Calculated properties

When magnesium metaphosphate in C2/c, No. 15 is calculated with DFT-r2SCAN, the energy separation between the two highest valence bands is 0.01 eV.
When K4Sm3NpS8 in R-3m, No. 166 is calculated with r²SCAN+rVV10, the effective hole mass parallel to the ab plane is 1.5 m_e and the m_h* along c is 34 m_e.
When Cs3Tl2Br5Cl2 in I4/mmm, No. 139 is calculated with r²SCAN+rVV10, the electron occupation of the 5p subshell per cesium atom is 6.0, the centroid of the occupied Cs 5p PDOS (E_F = 0) is -8.24 eV, the electron occupation of the 6s subshell per thallium atom is 1.5, the centroid of the occupied Tl 6s PDOS (E_F = 0) is -5.30 eV, the electron occupation of the 6p subshell per thallium atom is 1.3 and the electron occupation of the 4p subshell per bromine atom is 5.4.
When Sc8MgNi2 in C2/m, No. 12 is calculated with DFT-r2SCAN, the 3d-projected local density of states at the Fermi level per eV per scandium atom is 0.77 and the 3d-projected local density of states at the Fermi level per eV per nickel atom is 0.21.
When Er(IO3)3 in P21/c is calculated with DFT-HSE06 (remark: 4f levels left out), the calculated band gap is 5.14 eV.
We ran DFT-r2SCAN on NdBe13 in Fm-3c, No. 226 and found that its unscreened Drude plasma energy is 4.15 eV, its first (lowest) plasmon energy is 16.89 eV, its absorptance averaged over the solar spectrum in the opaque limit is 46 %, its luminous transmittance of a 10 nm thick film is 30 % and its ⟨ε_2^inter⟩ (800–2500 nm) is 20.
When NaLiF2 in R-3m, No. 166 is calculated with DFT-r2SCAN, the principal EFG component V_zz at the Na site is -0.87 ×10²¹ V/m², the (V_xx − V_yy)/V_zz at the Na site is 0.00, the absolute value of the nuclear quadrupole coupling constant of sodium is 2.19 MHz, the position of the highest-frequency peak in the sodium NQR spectrum is 1.09 MHz, the principal EFG component V_zz at the Li site is 0.085 ×10²¹ V/m² and the (V_xx − V_yy)/V_zz at the Li site is 0.00.
When SrCuZnF6 in C2, No. 5 is calculated with r²SCAN+U, the energy above the ground-state hull is 33 meV/atom and the mass density is 4.33 g/cm³.
When ZrTi in Amm2, No. 38 is calculated with DFT-r2SCAN, the imaginary dielectric function ε_2 (interband only) at 3 eV is 16 and the imaginary dielectric function ε_2 (interband only) at 5 eV is 7.7.
When Mg4IrPtGe2 in P-6m2, No. 187 is calculated with DFT-r2SCAN, the electron occupation of the 5d subshell per iridium atom is 8.5, the centroid of the occupied Ir 5d PDOS (E_F = 0) is -3.04 eV, the electron occupation of the 5d subshell per platinum atom is 9.2, the centroid of the occupied Pt 5d PDOS (E_F = 0) is -4.32 eV, the electron occupation of the 4s subshell per germanium atom is 1.6 and the centroid of the occupied Ge 4s PDOS (E_F = 0) is -9.46 eV.
We ran DFT-r2SCAN on TaRh2Ir8 in C2/m, No. 12 and found that its calculated band gap is 0.00 eV.
When Sr3Mg2As4 in C2/m, No. 12 is calculated with r²SCAN+rVV10, the imaginary dielectric function ε_2 (interband only) at 3 eV is 8.3 and the imaginary dielectric function ε_2 (interband only) at 5 eV is 9.2.
When UNp2O6 in Immm, No. 71 is calculated with r²SCAN+U, the local magnetic moment on U is 1.68 μB and the local magnetic moment on Np is 2.70 μB.
We ran DFT-r2SCAN on Sr2Rh3CuSn4 in P-4m2, No. 115 and found that its electron occupation of the 5p subshell per tin atom is 2.9 and its centroid of the occupied Sn 5p PDOS (E_F = 0) is -2.89 eV.
When LiBa4Sb3O12 in Im-3m, No. 229 is calculated with r²SCAN + spin-orbit coupling, the band gap E_g including spin-orbit coupling (r2SCAN) is 2.48 eV.
When NaAg2CeBr6 in R3, No. 146 is calculated with r²SCAN+U, the magnetisation μ_0M is 0.038 T.
We ran DFT-r2SCAN on Na8As2S in C2/m, No. 12 and found that its b-axis hole effective mass is 0.33 m_e, its hole effective mass m_h* at 2° from [001] is 3.4 m_e and its hole effective mass at 2° from the a* axis is 7.7 m_e.
When CoTiTaO6 in P42nm is calculated with r²SCAN+U, the average electron effective mass is 1.10 m_e.
When YPt4Ga in Cmcm, No. 63 is calculated with DFT-r2SCAN, the 4d-projected local density of states at the Fermi level per eV per yttrium atom is 0.31, the 5d-projected local density of states at the Fermi level per eV per platinum atom is 0.33, the 4s-projected local density of states at the Fermi level per eV per gallium atom is 0.081 and the 4p-projected local density of states at the Fermi level per eV per gallium atom is 0.27.
We ran DFT-r2SCAN on TaFeCo2 in P4/mmm, No. 123 and found that its absolute local spin moment on Ta including SOC is 0.34 μB, its absolute local spin moment on Fe including SOC is 2.34 μB, its absolute local spin moment on Co including SOC is 0.66 μB and its total spin magnetic moment with spin-orbit coupling is 2.88 μB per formula unit.
When KBaLaF6 in P-6, No. 174 is calculated with DFT-r2SCAN, the formation energy is -4.08 eV per atom.
When KGaAs2O7 in P-1 is calculated with DFT-r2SCAN, the 44 component of the elastic stiffness tensor in Voigt notation is 38.7 GPa, the 55 component of the elastic stiffness tensor in Voigt notation is 32.1 GPa, the 66 component of the elastic stiffness tensor in Voigt notation is 42.8 GPa, the 14 component of the elastic stiffness tensor in Voigt notation is 2.1 GPa, the 15 component of the elastic stiffness tensor in Voigt notation is 3.9 GPa and the 16 component of the elastic stiffness tensor in Voigt notation is 3.0 GPa.
When RaCoCl4 in I41/amd, No. 141 is calculated with r²SCAN+U+rVV10, the splitting between the top valence band and the next same-spin band is 0.00 eV.
We ran DFT-r2SCAN on Hf4InAl in C2/m and found that its dip position in the reflection spectrum is 450 nm and its reflectance at the local minimum of the reflection spectrum is 48 %.
When Cs2RbTlBi2 in Ibam, No. 72 is calculated with r²SCAN+rVV10, the d_NN(Tl–Bi) is 3.08 angstrom, the d_NN(Rb–Bi) is 3.67 angstrom and the d_NN(Cs–Bi) is 3.81 angstrom.
We ran r²SCAN+U on CrS2IO8 in C2/m, No. 12 and found that its d_NN(S–O) is 1.47 angstrom, its d_NN(Cr–O) is 1.96 angstrom and its d_NN(I–O) is 2.20 angstrom.
When Ba3(Te2O5)(TeO3)Br2 in Pnma, No. 62 is calculated with DFT-r2SCAN, the cell volume per atom is 21.7 Å^3/atom.
We ran r²SCAN+rVV10 on C6H10N20O6 in P-1, No. 2 and found that its d_NN(H–N) is 1.01 angstrom, its d_NN(O–N) is 1.22 angstrom, its d_NN(C–N) is 1.31 angstrom and its smallest nitrogen–nitrogen separation d_min is 1.31 angstrom.
When YZn in Cmcm, No. 63 is calculated with DFT-r2SCAN, the g(E_F) is 0.87 per eV per atom.
We ran DFT-r2SCAN on Mg2Hg2RuO6 in C2/m, No. 12 and found that its energy above the ground-state hull is 44 meV/atom, its E_coh per atom is 4.03 eV per atom, its mass density is 7.19 g/cm³ and its ΔH_f (incl. SOC) is -1.517 eV per atom.
We ran r²SCAN+rVV10 shifted to the HSE06 gap on C10H10Br2Cl4CoN2 in P-1, No. 2 and found that its 589 nm refractive index for polarization 24° off the c-axis is 1.71, its index of refraction at 24° to the b-axis for a wavelength of 589 nm is 1.74 and its refractive index n at 18° from [100] (λ = 589 nm) is 1.85.
When CsIrF6 in R-3, No. 148 is calculated with DFT-r2SCAN, the largest local spin moment inside an integration sphere is 0.92 μB.